First-principles data

| crystal | case | method | remark | ¹⁷O QCC (C_Q) [MHz] |
|---|---|---|---|---|
| amorphous InGaZnO4 (cooled at 3 K/ps) | O atom (bonded to 3 Ga and 1 Zn; 3.45 Å from the defect) at an O vacancy holding one H (charge -1; as H on metal; the missing O was bonded to 2 In and 1 Ga; nearest metals Ga at 1.7 Å, In at 1.8 Å, In at 2.2 Å, Ga at 3.3 Å and Zn at 3.5 Å) | LAK on r2SCAN geometries | such values missed their lab check; a learned potential made the glass; it may ionize in a larger cell; metals trap two of the electrons, and in HSE06 such forms are almost never as stable as charge +1 | 2.09 |